First-principles data

| formula | symmetry | system | functional | remark | ionisation energy [eV] |
|---|---|---|---|---|---|
| Bi₂ScSbSe₆ | Cm | nanosheet, layer count 1 | HISS | doubtful | 6.25 |
| ordered W₀.₄Mo₀.₆Se₂ | - | nanosheet | GGA-PBEsol | - | 5.27 |
| K2PbSeTe | P21/m | (010) surface, 13.5 Å film | PBEsol+D3 | - | 3.99 |
| Zn₂SiF₈ | C2/m | (010) surface, t_film = 9.7 Å | AM05 | - | 8.12 |
| TiTl₂LiCl₆ | P3̄m1 | (101̄0) surface, t_film = 17.8 Å | HSE | - | 5.86 |
| In3GaAs4 | P3m1 | (11-20) surface, 6.3 Å film | r²SCAN+D4 | - | 5.46 |
| AsSeCl | - | neutral Cl vacancy in a sheet, 36-atom cell | HSEsol | doubtful | 4.88 |
| RhSbSe₄ | C2/m | nanosheet, 2 layers thick | r²SCAN+D3(BJ) | - | 5.79 |
| KBS₂ | R3̄c | (101̄1) surface, t_film = 10.7 Å | HSE12s | - | 5.90 |
| CuScSe₂ | P3m1 | (112̄0) surface, t_film = 7.8 Å | r²SCAN | - | 5.19 |
| Al3PAs2 | I-4m2 | (100) surface, 6.0 Å film | GGA-PBEsol | - | 5.44 |
| ordered PtS₀.₇₅Se₁.₂₅ | - | platinum-site bismuth (site 4 of 4) in a sheet, 8.33% Bi substitution | r²SCAN | doubtful | 5.16 |